First-principles data

bare CoSi2(111), ending in a Si-Co-Si trilayer, Hf atom (bonded to 4 Cl, and to Co and 2 Si of the surface) of intact adsorbed HfCl4, coverage 0.91 per nm² by r2SCAN+rVV10 (remark: at best metastable, as a reacted form is lower) -> smallest bond length d(Hf–Cl) 2.32 Å, largest bonded Hf–Cl distance 2.53 Å, length of the Hf-Co bond to the substrate 2.63 Å, minimum adsorbate–substrate bond length d(Hf–Si) 2.99 Å, maximum bond length r_max(Hf–Si_surf) 3.00 Å, vertical distance above the highest heavy atom of the adsorbate-free surface 2.2 Å
H-terminated 4H-SiC(0001) (one H per surface Si), Hf atom (in Cl3Hf; bonded to 3 Cl, and to Si of the surface) of the adsorbed product of the step Si-H* + HfCl4 → Si-HfCl3* + HCl, adsorbate coverage of 1.02 per nm² by r2SCAN+rVV10 (remark: the product may have lower forms) -> smallest bond length d(Hf–Cl) 2.29 Å, largest bonded Hf–Cl distance 2.33 Å, length of the Hf-Si bond to the substrate 2.89 Å, vertical distance above the highest heavy atom of the adsorbate-free surface 2.8 Å
pristine rutile SnO₂(110), Hf atom (in Cl3Hf; bonded to 3 Cl, and to 3 O of the surface) of the adsorbed product of the step HfCl4 → HfCl3* + Cl*, adsorbate coverage of 0.78 per nm² by r2SCAN+rVV10 (remark: the product may have lower forms) -> smallest bond length d(Hf–Cl) 2.30 Å, largest bonded Hf–Cl distance 2.54 Å, minimum adsorbate–substrate bond length d(Hf–O) 2.03 Å, maximum bond length r_max(Hf–O_surf) 2.41 Å, vertical distance above the highest heavy atom of the adsorbate-free surface 1.0 Å
Ge(100)-(2×1), with one OH and one H on each dimer, and every OH on the same side of the row, Hf atom (in Cl3Hf; bonded to 3 Cl, and to 2 O of the surface) of the adsorbed product of the step O-H* + HfCl4 → O-HfCl3* + HCl, coverage 0.78 per nm² by r2SCAN+rVV10 (remark: the product may have lower forms) -> smallest bond length d(Hf–Cl) 2.33 Å, largest bonded Hf–Cl distance 2.42 Å, minimum adsorbate–substrate bond length d(Hf–O) 1.90 Å, maximum bond length r_max(Hf–O_surf) 2.22 Å, vertical distance above the highest heavy atom of the adsorbate-free surface 1.1 Å
Si(100)-(2×1):F with F–Si–Si–F dimers, Hf atom (in Cl3Hf; bonded to 3 Cl, and to 3 F of the surface) of reacted HfCl4 (split into Cl3FHf (with F from the slab, on F) and Cl (on Si)), adsorbate coverage of 0.85 per nm² by r2SCAN+rVV10 (remark: other products may be lower) -> smallest bond length d(Hf–Cl) 2.30 Å, largest bonded Hf–Cl distance 2.36 Å, minimum adsorbate–substrate bond length d(Hf–F) 1.92 Å, maximum bond length r_max(Hf–F_surf) 2.60 Å, vertical distance above the highest heavy atom of the adsorbate-free surface 1.4 Å
bare (1̄11) surface of monoclinic HfO₂, Hf atom (in Cl2Hf; bonded to 2 Cl, and to 3 O of the surface) of the adsorbed product of the step HfCl3* → HfCl2* + Cl* (earlier: HfCl4 dissociates at its bond to Cl), adsorbate coverage of 0.76 per nm² by r2SCAN+rVV10 (remark: the product may have lower forms) -> smallest bond length d(Hf–Cl) 2.33 Å, largest bonded Hf–Cl distance 2.53 Å, minimum adsorbate–substrate bond length d(Hf–O) 1.91 Å, maximum bond length r_max(Hf–O_surf) 2.16 Å, vertical distance above the highest heavy atom of the adsorbate-free surface 1.1 Å
pristine wurtzite ZnO(101̄0), Hf atom (in Cl2Hf; bonded to 2 Cl, and to 4 O of the surface) of the adsorbed product of the step HfCl3* → HfCl2* + Cl* (earlier: HfCl4 dissociates at its bond to Cl), adsorbate coverage of 0.75 per nm² by r2SCAN+rVV10 (remark: the product may have lower forms) -> smallest bond length d(Hf–Cl) 2.55 Å, largest bonded Hf–Cl distance 2.56 Å, minimum adsorbate–substrate bond length d(Hf–O) 1.93 Å, maximum bond length r_max(Hf–O_surf) 2.67 Å, vertical distance above the highest heavy atom of the adsorbate-free surface 0.2 Å
bare α-Al2O3(0001), Hf atom (bonded to 4 Cl, and to 3 O of the surface) of intact adsorbed HfCl4, coverage 0.73 per nm² by r2SCAN+rVV10 (remark: at best metastable, as a reacted form is lower) -> smallest bond length d(Hf–Cl) 2.41 Å, largest bonded Hf–Cl distance 2.62 Å, minimum adsorbate–substrate bond length d(Hf–O) 2.07 Å, maximum bond length r_max(Hf–O_surf) 2.28 Å, vertical distance above the highest heavy atom of the adsorbate-free surface 1.5 Å
clean Pt(111) surface, Hf atom (in Cl3Hf; bonded to 3 Cl, and to 3 Pt of the surface) of the adsorbed product of the step HfCl4 → HfCl3* + Cl*, adsorbate coverage of 0.94 per nm² by r2SCAN+rVV10 (remark: the program warned about the relaxation's electronic state; the product may have lower forms) -> smallest bond length d(Hf–Cl) 2.33 Å, largest bonded Hf–Cl distance 2.44 Å, minimum adsorbate–substrate bond length d(Hf–Pt) 2.74 Å, maximum bond length r_max(Hf–Pt_surf) 2.77 Å, vertical distance above the highest heavy atom of the adsorbate-free surface 2.3 Å
α-cristobalite SiO2(101) with 4.9 single silanols per nm², Hf atom (in Cl2HHfS; bonded to 2 Cl and S, and to 2 O of the surface) of the adsorbed product of the step O-HfCl3* + H2S → O-HfCl2(SH)* + HCl (earlier: HfCl4 binds at O-H and loses Cl as HCl), coverage 0.61 per nm² by r2SCAN+rVV10 (remark: the product may have lower forms) -> smallest bond length d(Hf–Cl) 2.32 Å, largest bonded Hf–Cl distance 2.37 Å, Hf–S bond length 2.48 Å, minimum adsorbate–substrate bond length d(Hf–O) 1.92 Å, maximum bond length r_max(Hf–O_surf) 2.35 Å, vertical distance above the highest heavy atom of the adsorbate-free surface 1.3 Å
hydroxyl-covered hexagonal La₂O₃(0001) bearing 10.0 OH groups per square nanometer, Hf atom (in Cl3Hf; bonded to 3 Cl, and to 3 O of the surface) of the adsorbed product of the step O-H* + HfCl4 → O-HfCl3* + HCl, adsorbate coverage of 0.83 per nm² by r2SCAN+rVV10 (remark: one of several forms of this termination; the surface is metastable, as it has a lower form; the product may have lower forms) -> smallest bond length d(Hf–Cl) 2.46 Å, largest bonded Hf–Cl distance 2.50 Å, minimum adsorbate–substrate bond length d(Hf–O) 1.95 Å, maximum bond length r_max(Hf–O_surf) 2.17 Å, vertical distance above the highest heavy atom of the adsorbate-free surface 0.9 Å
bare (101) surface of anatase TiO₂, Hf atom (in Cl2Hf; bonded to 2 Cl, and to 4 O of the surface) of the adsorbed product of the step HfCl3* → HfCl2* + Cl* (earlier: HfCl4 dissociates at its bond to Cl), adsorbate coverage of 0.86 per nm² by r2SCAN+rVV10 (remark: the product may have lower forms) -> smallest bond length d(Hf–Cl) 2.34 Å, largest bonded Hf–Cl distance 2.48 Å, minimum adsorbate–substrate bond length d(Hf–O) 2.03 Å, maximum bond length r_max(Hf–O_surf) 2.24 Å, vertical distance above the highest heavy atom of the adsorbate-free surface 0.7 Å